Calculated properties

DFT-HSE06 predicts that CdZn<sub>3</sub>Se<sub>3</sub>Te [Ima2, #46] has a calculated energy gap of 1.6 eV. HSE06+D3(BJ) gives C2N2O6S2 [C2/c] (at 6 GPa) a calculated energy gap of 5.3 eV. HSEsol predicts that CdLaCuAsP [Cm, #8] (cell parameters taken from MgLaCuAsP) has a calculated energy gap of 0.6 eV. DFT (LDA) gives Zr<sub>2</sub>PtS<sub>6</sub> [P-3m1, #164] a calculated energy gap of 0.5 eV. DFT-PBEsol gives LuGaB<sub>2</sub>O<sub>6</sub> [R-3, #148] a calculated energy gap of 4.8 eV. HSE06+D3 predicts that CO<sub>2</sub> [P4<sub>2</sub>/mnm, #136] (4 GPa) has a calculated energy gap of 8.5 eV. DFT-HSE06 predicts that Tl4HClBr2 [P2/m] (on the lattice of Cs4HClBr2) has a calculated energy gap of 2.5 eV. SCAN gives HfSb [P6<sub>3</sub>/mmc, #194] a calculated energy gap of 0.0 eV. DFT-PBEsol gives NbMnGaC [P-6m2, #187] a calculated energy gap of 0.0 eV. HSE12s gives L12 Pt<sub>3</sub>Sn [Pm-3m, #221] (uniaxial [111] strain of -1%) a calculated energy gap of 0.0 eV. r2SCAN50 predicts that SnBi<sub>2</sub>ZrO<sub>6</sub> [R3, #146] has a calculated energy gap of 5.1 eV. DFT-r2SCAN predicts that Ta<sub>7</sub>Ni [I4/mmm, #139] (1.5 GPa) has a calculated energy gap of 0.0 eV.